Formula, Symmetry, System, Method, Remark, Result
HfN, Fm3̄m, "Si dopant at an N lattice site, cation-plane coherent TB on (111),", PBEsol on r2SCAN geometries, not checked against measurements; the reference site may not be converged, "E_seg at the site nearest the fault plane, negative for binding -0.399 eV"
CHCHC adsorbed on Rh(100), -, -, optB88-vdW//rev-vdW-DF2, the same calculation in rev-vdW-DF2 missed its lab check, "formation energy (reference species: CH₄(g), H₂(g)) 3.07 eV"
clean NiSi(010) slab (Miller indices referred to the Pnma cell with b shortest), -, "C atom (bonded to 2 H, N and C; one of 4 alike) of intact adsorbed Zr(NEtMe)4, adsorbed at a surface density of 0.44 × 10¹⁴ per cm²", r2SCAN ΔSCF on r2SCAN+rVV10 geometries, "its lab check passed, but had no case like this; the thin slab distorts; the surface is metastable, as it has a lower form; partly dissociated, with a bond stretched by over 18%; a charge-transfer final state, so the main line may lie higher", "C 1s binding energy (referenced to the Fermi level, calibrated to one measured line) 286.08 eV"
4H-SiC, P63mc, "P on C's site next to Ti on Si's site, 4H polytype, charge +1, on the C site with 4 Si at 1.89 Å and the Si site with 4 C at 1.88 to 1.89 Å", DFT-r2SCAN, -, mean Bader charge per atom for 3 C atoms lying 2.3 Å from the defect center -2.48 e; mean Bader charge per atom for 3 Si atoms lying 2.9 Å from the defect center 2.65 e; mean Bader charge per atom for 4 C atoms lying 3.4 Å from the defect center -2.73 e; Bader charge of one C atom 3.5 Å from the defect center -2.64 e; mean Bader charge per atom for 3 Si atoms lying 3.6 Å from the defect center 2.70 e; mean Bader charge per atom for 2 C atoms lying 4.3 Å from the defect center -2.72 e
O-site vacancy in 1:1 Ga:Zn amorphous oxide (cation atomic ratio), -, site-averaged value, HISS + transition-state theory with r2SCAN prefactors, "a learned potential made the glass; not checked against measurements; leaves out hops that are too fast for the theory, which lowers the mean", "base-10 logarithm of the transition-state-theory rate (per second) for the lowest-barrier vacancy hop, q = +2, 250 °C 4.5; base-10 logarithm of the transition-state-theory rate (per second) for the lowest-barrier vacancy hop, q = +2, 400 °C 6.3"
MgZnO2 (Pmc21) with In on 6.25% of the Mg sites (1.3×10²¹ cm⁻³), -, "ordered alloy, periodic array of neutral dopants, at the undoped r2SCAN lattice, no spin-orbit coupling", TASK on r2SCAN geometries, "not checked against measurements; the mass is rough, as the band is strongly mixed", "relative band velocity at EF (doped/undoped, with the dopant-array band-folding correction) 0.89"
single Fe atom adsorbed on monolayer hexagonal BN, -, -, transition-state theory on HSE06//r2SCAN+rVV10 with r2SCAN+rVV10's prefactor, the same calculation in r2SCAN+rVV10 missed its lab check on barriers; it may desorb before it hops, adatom hop rate per path along the easy diffusion direction at 25 °C 1.7e+10 s⁻¹; adatom hop rate per path along the easy diffusion direction at 100 °C 4.2e+10 s⁻¹
gaseous ethanethiol (EtSH), -, "S atom (bonded to H and C), isolated molecular species", all-electron r2SCAN ΔSCF on r2SCAN+rVV10 geometries, -, ΔBE(S 2p3/2) vs. gas-phase H₂S (reference S bonded to 2 H) -1.02 eV
clean TiO₂-terminated tetragonal SrTiO₃(001) surface after substitution of 2.5 O nm⁻² by 2 F each, -, "reaction O(surface) + F2(g) → 2 F(surface) + 1/2 O2(g), lateral cell area of 1.21 nm²", HSE06//r2SCAN+rVV10, not checked against measurements, "cumulative average reaction energy up to this coverage, starting from zero -5.58 eV"
layered hexagonal (held flat) Al0.67Sc0.33N with As on 8.33% of the anion sites, -, "stress-free, one quasi-random Al32Sc16N44As4 cell", HSE06 on r2SCAN+rVV10 geometries, not checked against measurements, "valence band offset relative to the wurtzite phase (anion-aligned) 0.83 eV; shift of the conduction band minimum from its wurtzite-phase value, referenced to the anions -0.07 eV"
amorphous Ga-Zn oxide (Ga:Zn = 5:1), -, "O atom (bonded to 2 Ga and 1 Zn at 1.82 to 2.00 Å) (the higher in coupling of 2 such), defect-free, quenched sample 8", DFT-r2SCAN, such values missed their lab check; a learned potential made the glass, C_Q (e²qQ/h) of ¹⁷O 5.69 MHz; EFG asymmetry parameter η 0.23
near-interface arsenic vacancy in the Al₂O₃/In-terminated InAs(001) stack, -, "2.0 Å into the InAs from interface 1, the upper cation-terminated (001) face of InAs against Al2O3, at a site bonded to 4 In, Fermi level at the VBM of InAs, against grey As", HISS, one site in one model; includes a wider rearrangement of the stack; not converged with the cell's size; not checked against measurements, E_form(q = -3) 7.01 eV
low-cristobalite SiO₂(101) with 4.9 single silanol groups per square nanometre, -, "reaction O-Fe(C5H5)* + H2S → O-Fe(SH)* + CpH (co-reactant's ligand exchange; following O-H* + FeCp2 → O-Fe(C5H5)* + CpH; the grafted Fe is bonded to one O and one OH of the surface), 1.63 nm² slab cell", transition-state theory on ωB97M-V//r2SCAN+rVV10, r2SCAN+rVV10 missed its lab check on barriers, "log10[k(300 °C)/s⁻¹], starting from the adsorbed state 6.1; log10[k(400 °C)/s⁻¹], starting from the adsorbed state 7.1"
(2×1)-reconstructed Si(100) surface with each dimer atom capped by a single H, -, "etch step Br2(g) → Br (held as an anion, near the surface but with no covalent bond to it) + Br (on a further Si and a further Si), with the surface's Si-Si parted (the first reaction of Br2 near the Si-Si back bond of (*Si)2(*SiH)SiBr), periodic slab with a lateral area of 1.18 nm²", r2SCAN+rVV10, -, TS bond distance of the Br–Br bond cleaved in the reaction 2.63 Å
amorphous In-Ga oxide (In:Ga = 1:5), -, "random atom, defect-free", r2SCAN ΔSCF, not checked against measurements; a learned potential made the glass, "O 1s XPS binding-energy shift from the element's mean in the defect-free film (64-site average) -0.02 eV; lowest O 1s core-level shift among 64 sites, relative to the mean O 1s binding energy of the defect-free film -0.88 eV; highest of 64 site-resolved oxygen 1s binding-energy shifts, with the oxygen mean in the defect-free film taken as zero 0.95 eV; 1σ scatter in ΔEB(O 1s) over 64 sites 0.37 eV; site-averaged O 1s CLS in 3-fold gallium coordination (37 sites, site BE minus mean O BE in the defect-free film) 0.07 eV; mean O 1s binding-energy shift of the 21 sites coordinated by 1 In and 2 Ga, referenced to the mean for O in the defect-free film -0.13 eV"
amorphous phase of InGaZnO₄ (3 K/ps quench), -, "O atom (neighbours Ga at 1.79 Å (which has 4 O), In at 2.08 Å (6 O), In at 2.19 Å (6 O)), defect-free, melt-quenched sample 7, broadened by 1 eV, energy scale aligned to the experimental peak of ZnO", r2SCAN with half a core hole, not checked against measurements; a learned potential made the glass, "peak absorption cross section at the oxygen K edge (1st peak out of 4) 0.87 Mb; peak absorption cross section at the oxygen K edge (2nd peak out of 4) 0.89 Mb; absolute height of the 3rd of 4 oxygen K-edge absorption peaks 0.81 Mb; O K-edge NEXAFS peak height (absolute cross section, 4th of 4 peaks) 0.78 Mb"
Ga3AlP4, P-43m, "interstitial Si, an ordered alloy, in the growth that favours it most, with chemical potentials relative to the elements of 0 eV for Si", r2SCAN with HSE06 band edges, a lower state may be missing; an unsure finite-size correction; not checked against measurements, formation energy E_f of the defect with charge +3 for a Fermi level at the top of the valence band 1.95 eV
lone Cl ad-atom on W(211), -, -, RPBE, not checked against measurements, "E_ads (vs. isolated atom, negative = bound) -4.333 eV"
rutile SnO₂, -, "Ruᵢ migration, path: the lowest for long-range travel, charge +2", DFT-HSE06, a change of spin could lower the barrier; a rival form or path lies close; the supercell may bias an open shell's anisotropy; not checked against measurements, "lowest principal component of the activation elastic dipole tensor, transition state minus the orientation average of the ground state (positive if the crystal expands) -18.1 eV; middle eigenvalue of ΔP = P_saddle − ⟨P_ground state⟩, with ⟨ ⟩ the average over orientations (positive for lattice expansion) 18.2 eV; largest principal value of the saddle-point elastic dipole tensor relative to the orientationally averaged ground-state dipole tensor (positive for lattice expansion) 24.8 eV"
an extra Fe atom in amorphous Si3N4, -, "charge 0, mean over cells", PBEsol on r2SCAN geometries, not checked against measurements; a learned potential made the glass; charge or spin leaves the guest in some cells; the guest binds to a flaw of the glass in some cells; a lower path may be missing, energy barrier to migrate 10 Å from the most stable site 2.51 eV
bare Mo(110), -, "band of the up-and-down vibration of H bonded to three Mo (mixed with the in-plane vibration of H bonded to three Mo; one mode per cell) at the reacting site after the step Et* → CH2=CH2* + H* (earlier: Et is adsorbed alone), 1.1 nm² cell", rev-vdW-DF2, not checked against measurements; the product may have lower forms, IR intensity per cell with the field normal to the surface 0.4 km/mol
the reaction 7 Al(CH3CH(CH2)CH3)3(g) + ZrF4(g) → ZrAl3(s) + 4 Al(CH3CH(CH2)CH3)2F(g) + 13/2 CH3CH(CH3)CH3(g) + 13/2 CH3C(CH2)CH3(g), -, -, RPBE//rev-vdW-DF2, "this method missed its lab check, putting depositions too far uphill", reaction energy from total electronic energies -3.56 eV; Gibbs free energy of reaction at 200 °C and 1 bar partial pressure of each gas -10.50 eV; Gibbs free energy of reaction at 300 °C and 1 bar partial pressure of each gas -11.88 eV; Gibbs free energy of reaction at 400 °C and 1 bar partial pressure of each gas -13.24 eV
F on O's site in amorphous In-Zn oxide (In:Zn = 1:5), -, "at an O site originally bonded to Zn at 1.98 Å, Zn at 2.01 Å, In at 2.16 Å, In at 2.23 Å", HISS, a learned potential made the glass; not checked against measurements; one site in one model, "Fermi level, counted upwards from the conduction band minimum, at which the ion takes two electrons and parts into a neutral O vacancy and a distant ion (charge +1) 0.24 eV"
HfZrO4, Pc, "Y on Zr's site next to a vacancy of O, polar orthorhombic phase, Hf and Zr in alternate (001) planes, charge +2, spin 1/2, on the O site with 1 Hf and 2 Zr at a mean 2.11 Å, about C1 symmetry, nucleus: O with 2 Hf at 2.11 to 2.14 Å, 1 O at 2.30 Å and 1 Y at 2.35 Å, with the most spin", DFT-HSE06, -, spin-up minus spin-down p occupation in the atom's PAW sphere 0.479 electrons
the aqueous cleavage of the Ge-O bond of GeF3-OSi(OH)3 (a cluster model of a silicate of Ge) by HF with H3O⁺, -, "3 further explicit waters, etchant at 1 mol/L, its parts already together, a second alternative to the lowest path found, associative path", LC-ωPBE-D3(BJ)/SMD//B3LYP-D4, "this method missed its lab check; rough, as a constrained structure stands in for a saddle", activation free energy at 25 °C (largest rise from the reactants or any earlier minimum) 37.7 kJ/mol
monoclinic HfO2, P21/c, "La on Hf's site next to interstitial F, in its lowest form at each charge", DFT-HSE06, not checked against measurements, "change in defect formation energy at -1.5% volumetric strain under hydrostatic deformation, charge state -2, Fermi level at the VBM 350 meV; change in defect formation energy at +1.5% volumetric strain under hydrostatic deformation, charge state -2, Fermi level at the VBM -307 meV; ΔE_form (-2% biaxial strain, (001) plane, q = -2, EF at VBM) 610 meV; ΔE_form (+2% biaxial strain, (001) plane, q = -2, EF at VBM) -501 meV; change in defect formation energy at -1% strain under uniaxial stress along [100], charge state -2, Fermi level at the VBM 127 meV; change in defect formation energy at +1% strain under uniaxial stress along [100], charge state -2, Fermi level at the VBM -124 meV"
polar Pca2₁ phase of HfO₂ with 6.25 cat.% La and compensating vacancies on 1.56% of O sites, -, "(001) film, -3% biaxial strain, Hf₃₀La₂O₆₃ SQS cell, homogeneous polarization switching via Pbcm with O crossing the cation planes", DFT-r2SCAN, not checked against measurements, "energy barrier to polarisation reversal, ΔEb 126.5 meV per formula unit; reaction energy of polarization switching, E_final − E_initial, without dopant rearrangement 6.2 meV per formula unit; spontaneous polarisation along c, taken as half the switched charge 64.7 μC/cm²"
Ti2AlN, P63/mmc, Zn on Ti's site, optB86b-vdW on r2SCAN geometries, not checked against measurements, heat of solution of zinc (references: bulk Zn and bulk Ti) 2.95 eV
zircon-type HfSiO₄, -, interstitial Ta atom, DFT-r2SCAN, "this charge state isn't settled; may be far off, from a poor partition", "net atomic charge of Ta from Bader analysis, defect charge state +5 2.92 e; net atomic charge of Ta from Bader analysis, defect charge state +4 2.56 e; net atomic charge of Ta from Bader analysis, defect charge state +3 2.19 e; net atomic charge of Ta from Bader analysis, defect charge state +2 1.79 e; net atomic charge of Ta from Bader analysis, defect charge state +1 1.42 e; net atomic charge of Ta from Bader analysis, defect charge state 0 1.00 e"
bare rutile GeO2(110), -, "etch step *OH + *OH → *O + H2O(g) (H2O forming from OH and a neighbouring OH; once the site has reacted with 2 HF), 1.07 nm² cell", rev-vdW-DF2//r2SCAN+rVV10, not checked against measurements; sensitive to the slab's thickness; the initial surface may have a lower form, activation energy 2.02 eV; reverse activation energy relative to the adsorbed products 0.79 eV
wurtzite GaN, P6₃mc, "N vacancy adjacent to a Ca-on-Ga substitution, charge +1, spin 1/2, about Cs symmetry, nucleus: Ca with 3 N at 2.21 to 2.25 Å, part of the defect, 3.21 Å from the atom with the most spin", PBEsol on HSE06 geometries, -, CQ(⁴³Ca) -3.18 MHz; Voronoi atomic spin population ρ 0.117 electrons
aqueous half-reaction [Ce(C6H5O7)(H2O)5]⁺ + H2O + e⁻ ⇌ [Ce(C6H5O7)(H2O)6], -, "ligand, in any protonation state: citrate", ωB97M-V/C-PCM//B3LYP-D4 with no outer waters and a literature proton hydration energy, the same calculation in ωB97M-V/SMD missed its lab check, standard electrode potential vs SHE 1.66 V